Cd2HgZn3Te6 [P31m]; B1WC; ΔH_mix relative to CdZnTe2 (P3m1) and HgZnTe2 (P3m1): 0.485 meV atom⁻¹